{"formula": "single W_Ru defect on a site 0.8 Å under the stepped (10-15) surface of Ru", "xc": "r²SCAN+rVV10 on rescaled rev-vdW-DF2 geometries", "remark": "the same calculation in rev-vdW-DF2 missed its lab check on pure metals", "E_f(W_Ru) with respect to solid W and Ru [eV]": -0.26, "ΔE_seg (this site minus the equivalent site at 3.9 Å depth) [eV]": 0.05}
{"formula": "Mg-doped, O-deficient tetragonal Hf0.5Zr0.5O2 (P42/nmc) with Mg on 6.25% of cation sites and compensating vacancies on 3.12% of O sites", "case": "clamped to the polar phase's (111) plane at +2% biaxial strain, in its own lowest orientation, one quasi-random Hf15Zr15Mg2O62 cell", "xc": "DFT (PBEsol)", "remark": "the same calculation in r2SCAN+rVV10 missed its lab check; the tetragonal cell is distorted, and is tetragonal only on average", "orientationally averaged static dielectric constant, clamped cell": 29.6, "static permittivity normal to the film at fixed strain, with its fourfold axis at about 55° to the film's normal": 25.0, "lowest eigenvalue of the clamped static dielectric tensor": 21.7, "ε_2^S (static, ε_1^S ≤ ε_2^S ≤ ε_3^S, principal values)": 31.1, "highest principal static relative permittivity at constant strain": 36.1}
{"formula": "As2Se3", "sg": "C2/m", "case": "oxygen at the selenium position (O_Se), on the 4i site with 3 As neighbours at a mean 2.64 Å, in the growth that favours it most, with chemical potentials relative to the elements of -2.17 eV for O and -0.2 eV for Se", "xc": "r²SCAN+rVV10 with HSE06 band edges", "remark": "not checked against measurements", "defect formation energy at the valence band maximum (q = +2) [eV]": 1.24, "defect formation energy at the valence band maximum (q = -1) [eV]": 1.90}
{"formula": "SiMe3Cl adsorbed on α-cristobalite SiO2(101) with 4.9 F per nm²", "case": "coverage 0.61 per nm², intact", "xc": "r²SCAN+rVV10", "E_def,surf [eV]": 0.01, "E(adsorbate in adsorbed geometry) − E(relaxed free adsorbate) [eV]": 0.01, "interaction energy of the deformed adsorbate and surface [eV]": -0.47, "non-local van der Waals contribution to the adsorption energy [eV]": -0.26}
{"formula": "adsorbed Si2H6 on hydroxylated anatase-TiO2(001), 4.7 terminal OH/nm²", "case": "coverage 0.78 per nm², intact", "xc": "rev-vdW-DF2//r²SCAN+rVV10", "remark": "not checked against measurements; the real surface's reconstruction is left out; at best metastable, as a reacted form is lower in r2SCAN+rVV10", "adsorbate binding energy E_b (more negative = stronger binding) [eV]": -0.33}
{"formula": "otherwise clean Si(001)-2×1, strained by −3.0% in its plane", "case": "reaction SiH3* → SiH2* + H* (decomposition of an adsorbed fragment; the group's H moves to a surface Si atom that is three or more bonds from its site, and its Si atom bonds to a surface Si atom that is two bonds from its site) at the two atoms of one dimer (Si-SiH3 and Si-H), 2.22 nm² cell", "xc": "RPBE//r²SCAN+rVV10", "remark": "r2SCAN+rVV10 missed its lab check on barriers; a state with two lone dangling bonds may have a lower, spin-polarized form", "E_a [eV]": 1.33, "reverse reaction barrier [eV]": 1.53}
{"formula": "rearranged form of fluorinated β-Ga2O3(010), with terminal F and bridging F, after replacing 2.2 O per nm² by 2 F each", "case": "1.37 nm² cell", "xc": "RPBE//r²SCAN+rVV10", "remark": "a rebuilt layer, which a real surface needn't reach", "shift of the vacuum level from the unmodified surface, relative to the potential deep in the slab [eV]": 0.23}
{"formula": "the transition state in the aqueous cleavage of the Ge-H bond of GeH(GeH3)2-H (a cluster model of germanium) by HF", "case": "4 further explicit waters, etchant at 1 mol/L, direct path with no adduct; at this point: Ge-F forms, Ge-H breaks and 5 H transfers", "xc": "ωB97M-V/SMD//B3LYP-D4", "Wiberg bond index of the Ge–H bond to the leaving group": 0.45, "IAO-derived charge of the germanium center [e]": 0.40, "leaving-hydrogen IAO charge [e]": -0.23, "Wiberg bond index of the forming Ge–F bond": 0.29}
{"formula": "aqueous cleavage of the Si-O bond of SiF3-OSi(CH3)3 (a cluster model of a silylated oxide or low-k film) by HF with H3O⁺", "case": "3 further explicit waters, etchant at 1 mol/L, its parts already together, associative path", "xc": "ωB97M-V/SMD//B3LYP-D4", "remark": "this method missed its lab check", "ΔG(INT3, adduct) vs. separated reactants at 25 °C [kJ/mol]": 13.2, "Gibbs free energy of the fourth transition state (Si-O bond cleavage) relative to the separated reactants at 25 °C [kJ/mol]": 41.5, "Gibbs free energy of the product complex relative to the separated reactants at 25 °C [kJ/mol]": 28.4}
{"formula": "amorphous mixed oxide of indium, gallium and zinc in the atomic proportions 5:1:3", "case": "In atom (bonded to 6 O at 2.13 to 2.38 Å), defect-free, quenched sample 1", "xc": "LAK on r²SCAN geometries", "remark": "such values missed their lab check, which had only other elements; a learned potential made the glass", "¹¹⁵In quadrupolar coupling constant C_Q [MHz]": 186}
{"formula": "amorphous mixed oxide of indium, gallium and zinc in the atomic proportions 1:4:1", "case": "O atom (bonded to 3 Ga at 1.84 to 2.04 Å), defect-free, quenched sample 1", "xc": "r²SCAN with semicore states", "remark": "such values missed their lab check; a learned potential made the glass", "nuclear quadrupole coupling constant C_Q of ¹⁷O [MHz]": 6.47}
{"formula": "a-InGaO (In:Ga = 1:5)", "case": "Ga atom (neighbours O at 1.83, 1.84, 1.88 and 1.94 Å; nearest metal Ga at 2.80 Å; 2.63 Å from the defect) at interstitial H (charge 0; as H on metal; nearest metals Ga at 2.1 Å, Ga at 2.1 Å, Ga at 2.6 Å, Ga at 3.0 Å and Ga at 3.1 Å)", "xc": "LAK on r²SCAN geometries", "remark": "a learned potential made the glass; this form is never the stable one in HSE06", "integrated s spin density within the atom's PAW sphere [electrons]": -0.002, "p component of the local spin magnetization in the PAW sphere [electrons]": -0.003, "d-orbital spin population in the atom's PAW sphere [electrons]": -0.001}
{"formula": "oxygen vacancy with incorporated sulfur near the interface between amorphous Al2O3 and the amorphous InGaZnO4 beneath it", "case": "0.2 Å into the amorphous InGaZnO4 from interface 1", "xc": "HISS", "remark": "one site in one model; a metastable level in HSE06; the glass itself may hold the carrier; the same calculation in HSE06 missed its lab check", "E_t − E_v (+2/+1), a-InGaZnO4 [eV]": 3.37}
{"formula": "HfZrO4", "sg": "Cmmm", "case": "In on Hf's site", "xc": "HSE06 hybrid DFT", "remark": "a lower state may be missing; the carriers may be the host's own; a charge may not be stable; a further charge may be stable; not checked against measurements", "max. stable charge state q [e]": 1}
{"formula": "OSG (SiCOH) with two methyl groups per three Si atoms (modeled as Si27C18O45H54)", "case": "one N2 molecule", "xc": "transition-state theory on r²SCAN on r²SCAN+rVV10 geometries", "remark": "not checked against measurements; the glass is a bond-switching model; uncertain by an order of magnitude or more; a real film may be far more permeable; in some cells the top is approximate, as no saddle converged, or the gas only turns or shifts at the saddle, or what the saddle joins is unconfirmed, or one of the path's saddles is unconfirmed, so the barrier may be too low", "log10 of the permeability coefficient in mol/(m·s·Pa) at infinite dilution and 25 °C, median over 5 simulation cells": -21.1, "log10 of the permeability coefficient in mol/(m·s·Pa) at infinite dilution and 200 °C, median over 5 simulation cells": -18.6, "log10 of the permeability coefficient in mol/(m·s·Pa) at infinite dilution and 400 °C, median over 5 simulation cells": -17.2}
{"formula": "amorphous mixed oxide of indium, gallium and zinc in the atomic proportions 2:1:1", "case": "O atom (bonded to 4 In; 3.45 Å from the defect) at interstitial H (charge -1; as a hydroxyl; nearest metals In at 2.8 Å, In at 2.8 Å, In at 2.9 Å, In at 3.0 Å and In at 3.1 Å)", "xc": "LAK on r²SCAN geometries", "remark": "such values missed their lab check; a learned potential made the glass; it may ionize in a larger cell; metals trap two of the electrons, and in HSE06 such forms are almost never as stable as charge +1; includes a lasting rearrangement of the glass", "nuclear quadrupole coupling constant C_Q of ¹⁷O [MHz]": -1.95}
{"formula": "substitutional Cl on the Ru site at the Σ7(321)[-111] symmetric tilt grain boundary in CsCl-type RuAl", "case": "1.0 solute atoms per nm²", "xc": "LAK + Landauer transport", "remark": "the same calculation in r2SCAN missed its lab check on pure metals' clean boundaries; may not be converged", "solute-induced increase in specific grain boundary resistance [fΩ m²]": 0.16, "Sharvin-corrected specific resistance [fΩ m²]": 1.34, "mean electron reflectivity [%]": 64.6, "G/A (Landauer) [×10¹⁵ S/m²]": 0.4834}
{"formula": "Si0.5Ge0.5(100)-(2×1) slab whose dimer atoms each carry one H", "case": "C atom (in C4H10Al; bonded to 3 H and C; one of 2 alike) of reacted AlEt3 (split into C4H10Al (on Ge) and C2H5 (on Si)), coverage 0.82 per nm²", "xc": "PBEsol ΔSCF on r²SCAN+rVV10 geometries", "remark": "not checked against measurements; one random arrangement of the alloy; other products may be lower", "C 1s binding energy shift relative to C bonded to 3 H and C in gas-phase AlEt3 [eV]": -0.90}
{"formula": "reaction Ti(N(CH3)2)4(g) + 4 SiHCl3(g) → TiSi2(s) + 2 SiCl4(g) + 4 CH3NCH2(g) + 2 H2(g) + 4 HCl(g)", "xc": "RPBE//rev-vdW-DF2", "remark": "this method missed its lab check, putting depositions too far uphill", "reaction energy from total electronic energies [eV]": 7.04, "Gibbs free energy of reaction at 200 °C and 1 bar partial pressure of each gas [eV]": 1.92, "Gibbs free energy of reaction at 300 °C and 1 bar partial pressure of each gas [eV]": 1.00, "Gibbs free energy of reaction at 400 °C and 1 bar partial pressure of each gas [eV]": 0.08}
{"formula": "CH2CHCHCH2* → CH2CHCHCH* + H* on N/Ti-terminated TiN(100)", "xc": "r²SCAN+rVV10//rev-vdW-DF2", "remark": "the same calculation in rev-vdW-DF2 missed its lab check", "barrier height from the adsorbed reactant to the transition state [eV]": 2.24, "E_TS − E(gas-phase reactant) [eV]": 0.69}
{"formula": "gas-phase electron-impact dissociative ionization e + Sc(NH2)2 → Sc(NH2)⁺ + NH2 + 2e", "xc": "ωB97M-V//ωB97X-D3(BJ)", "remark": "not checked against measurements; unsure, as CCSD(T) disagrees", "thermochemical threshold at 0 K [eV]": 9.85}
{"formula": "amorphous-phase InGaZnO4", "case": "O vacancy (charge +1; the missing O was bonded to 1 In, 1 Ga and 1 Zn; nearest metals Ga at 1.9 Å, Zn at 2.3 Å, In at 2.5 Å, Zn at 3.2 Å and In at 3.4 Å)", "xc": "HSE06 hybrid DFT", "remark": "not checked against measurements; a learned potential made the glass; it may ionize in a larger cell", "energy relative to the average of the two neighboring charge states (positive if this form is never stable) [eV]": 0.70}
{"formula": "Pt adatom defect in free-standing monolayer MoSe2 (2H phase)", "xc": "HSE06 hybrid DFT", "remark": "such values missed their lab check", "(+/0) charge transition level above the VBM [eV]": -0.16, "(+/0) charge transition level below the CBM [eV]": 2.13, "vacuum-referenced (+1/0) charge transition level [eV]": -5.88}
{"formula": "tetragonal (P42/nmc) HfO2 with N on 3.12% of the anion sites and F on 3.12% of the anion sites", "case": "stress-free, Hf32O60N2F2 cell", "xc": "DFT (PBEsol)", "remark": "not checked against measurements; the tetragonal cell is distorted, and is tetragonal only on average", "minimum pseudocubic lattice parameter [Å]": 5.054, "intermediate axis length of the pseudocubic unit cell [Å]": 5.085, "longest edge of the pseudocubic cell [Å]": 5.182}
{"formula": "the gas-phase ligand exchange Ir(MeCp)(cod) + Al(CH3)3 → Ir(CH3)(cod) + Al(MeCp)(CH3)2", "case": "cod: 1,5-cyclooctadiene", "xc": "ωB97M-V//ωB97X-D3(BJ)", "remark": "not checked against measurements", "molar reaction enthalpy Δ_rH at T = 298 K [kJ/mol]": 183.3, "ΔG_rxn (100 °C, 1 bar) [kJ/mol]": 175.2, "ΔG_rxn (200 °C, 1 bar) [kJ/mol]": 172.6, "ΔG_rxn (300 °C, 1 bar) [kJ/mol]": 169.9, "ΔG_rxn (400 °C, 1 bar) [kJ/mol]": 167.1}
{"formula": "the gas-phase dissociative ionization e⁻ + MnMe(CO)4 → Mn(CO)4 + CH3⁺ + 2 e⁻", "xc": "r²SCAN-D4//ωB97X-D3(BJ)", "remark": "not checked against measurements; a ground state's spin is unsure", "thermochemical threshold at 0 K [eV]": 12.21}
{"formula": "unsupported (101) nanosheet comprising 8 cationic layers of orthorhombic Pca21-ZrO2", "case": "polar axis c, with 2 H2O taken up on each face and 1 × (H⁺ taken off on the positive face and H⁺ added on the negative face) per 37 Å² cell", "xc": "LDA on r²SCAN+rVV10 geometries", "remark": "not checked against measurements; sensitive to the arrangement of H", "vacuum level difference between the polar faces (positive minus negative) [eV]": 0.91}
{"formula": "dissociation of adsorbed BHCl into adsorbed BCl and H on Rh(211)", "xc": "harmonic transition-state theory on optB88-vdW//rev-vdW-DF2", "remark": "the same calculation in rev-vdW-DF2 missed its lab check on barriers", "log10 of the reverse reaction rate per site in s⁻¹ at unit coverages and 300 °C": 8.3}
{"formula": "gaseous RhOBr2", "case": "name: dibromooxorhodium", "xc": "ωB97M-V//ωB97X-D3(BJ)", "Br 4p weight in the hole orbital created by vertical ionization [%]": 70, "Rh 4d weight in the hole orbital created by vertical ionization [%]": 30, "hole-orbital RMS radius (vertical ionisation) [Å]": 2.1}
{"formula": "first transition state in the aqueous cleavage of the Si-Si bond of Si(SiH3)2(OH)-SiH3 (a cluster model of silicon) by NH3", "case": "3 further explicit waters, etchant at 1 mol/L, direct path with no adduct; at this point: Si-N forms and Si-Si breaks", "xc": "B3LYP-D4/C-PCM", "Si–Si_LG distance (LG: leaving group) [Å]": 3.596, "magnitude of the unstable-mode frequency [cm⁻¹]": 68, "length of the partially formed Si-N bond [Å]": 1.886, "forming bond–leaving group bond angle [deg]": 169}
{"formula": "conversion of adsorbed MoOCl4 and adsorbed SiI3 into adsorbed MoOCl3 and adsorbed SiClI3 on Si-terminated tetragonal MoSi2(112)", "xc": "harmonic transition-state theory on rev-vdW-DF2", "remark": "this method missed its lab check on barriers; the surface itself rearranges; a much lower path may exist", "log10 of the forward rate constant in site⁻¹ s⁻¹ at 200 °C and unit coverages": -4.4, "log10 of the forward rate constant in site⁻¹ s⁻¹ at 300 °C and unit coverages": -1.5, "log10 of the forward rate constant in site⁻¹ s⁻¹ at 400 °C and unit coverages": 0.6}
{"formula": "a-Si3N4 with an areal density of 4.3 per nm² for NH2 and 4.3 per nm² for NH", "case": "reaction N-H* + SiH2I2 → N-SiH2I* + HI, 1.16 nm² cell, gas at 10 Pa", "xc": "transition-state theory on HSE06-D3(BJ)//r²SCAN+rVV10", "remark": "r2SCAN+rVV10 missed its lab check on sticking probabilities; its edge-sharing tetrahedra may be unusually reactive; one patch of a glass that a learned potential made; the adsorbed molecule has a nearly broken bond; the slab has a lower form", "k_B T² d ln k/dT for the reaction from the adsorbed state at 250 °C [eV]": 0.44, "log10 of the rate constant from the adsorbed state in s⁻¹ at 250 °C": 7.5}